Simulation summary

formula  symmetry  theory  energy of the PbFCl-type phase relative to this phase [meV/atom]
half-Heusler TiRhSb  #216  r²SCAN  261